DFT results

Calculations on ordered Sn0.0625Ge0.0625Si0.875 [P-42m] with r2SCAN yield a computed max. energy gap near EF of 0.530 eV and a computed HOMO-LUMO gap of 0.530 eV.